A film with its surfaces parallel to the (010) planes of AgPtY (about 14 Å thick (on the ordered crystal's own axes), with Lu for the outermost Y) was studied in r2SCAN, where its work function Φ equals 2.9 eV. Within HSE06, the (100) surface of PtV3N [#12] (13.2 Å film) is found to have a work function Φ of 4.9 eV. The (100) surface of Al2Ti [#59] (7.7 Å film) was studied in PBEsol, where its work function Φ equals 3.8 eV. The (11-20) surface of Nb4W2Mo3 [P-3m1] (6.8 Å film) was studied in r2SCAN, where its work function Φ equals 4.7 eV. The (100) surface of SnPd2Sc2 [#127] (7.5 Å film) was studied in MS1, where its work function Φ equals 3.5 eV. The (010) surface of RuSb [Pnma] (7.6 Å film) was studied in r2SCAN, where its work function Φ equals 4.6 eV. The (110) surface of MnV2Ti2 [#139] (6.4 Å film) was studied in r2SCAN (remark: doubtful), where its work function Φ equals 4.5 eV. The (010) surface of Al5Ni2La [#71] (17.5 Å film) was studied in HSE12s+SOC, where its work function Φ equals 4.0 eV. Within LDA, a 2D slab of BiZnMg is found to have a work function Φ of 4.1 eV. The (111) surface of IrCa6Sr2 [#225] (6.5 Å film) was studied in r2SCAN, where its work function Φ equals 2.7 eV. The (101) surface of Hf3RhCo2 [P4/mmm] (11.9 Å film) was studied in PBEsol, where its work function Φ equals 4.0 eV. Within HSE06, the (101) surface of Fe2CoB2 [P4/mbm] (6.3 Å film) (remark: doubtful) is found to have a work function Φ of 4.3 eV. Within BEEF-vdW, the (311) surface of Sn2Cu [#225] (9.6 Å film) is found to have a work function Φ of 4.3 eV. Within mBEEF, the (0001) surface of Pt6Y2Si [#166] (11.5 Å film) (remark: doubtful) is found to have a work function Φ of 5.1 eV. The (100) surface of Ag4Ti [#87] (6.4 Å film) was studied in HSE06, where its work function Φ equals 4.2 eV. The (001) surface of NiCoFe [#62] (14.9 Å film) was studied in HISS (remark: doubtful), where its work function Φ equals 4.0 eV. Within PBEsol, the (101) surface of VMo2B2 [P4/mbm] (9.6 Å film) is found to have a work function Φ of 4.0 eV. The (001) surface of Zn4Rh2Mg3 [#12] (7.7 Å film) was studied in optB88-vdW, where its work function Φ equals 2.7 eV. The (11-20) surface of CoLa2Ba [#166] (6.0 Å film) was studied in PBEsol, where its work function Φ equals 2.5 eV. Within HSE06, the (110) surface of Ag4TiSc [#123] (9.7 Å film) is found to have a work function Φ of 3.9 eV. Within r2SCAN, the (001) surface of PtPd8Sn2 [Immm] (11.8 Å film) is found to have a work function Φ of 4.8 eV. Within HISS+SOC, a film with its surfaces parallel to the (001) planes of Sn3GaSc2 (about 8 Å thick (on the ordered crystal's own axes), with Ge for the outermost Sn) is found to have a work function Φ of 4.0 eV. Within PBEsol, the (100) surface of LaCaBa [#129] (5.9 Å film) is found to have a work function Φ of 2.7 eV. The (111) surface of SnCu3 [#221] (11.0 Å film) was studied in PBEsol, where its work function Φ equals 4.5 eV.